Q: What does r2SCAN+rVV10 give for a surface Rh atom (bonded to 9 Rh, and to 2 C of the adsorbate; 0.1 Å below the adsorbate-free surface's top heavy atom; one of 2 alike) beside intact adsorbed benzotriazole on clean (111) surface of rhodium (adsorbed at a surface density of 1.01 × 10¹⁴ per cm²)?
A: The shortest bond length Rh-Rh is 2.58 Å, the longest bond length Rh-Rh is 2.81 Å and the bond length Rh-C (to the adsorbate) is 2.18 Å.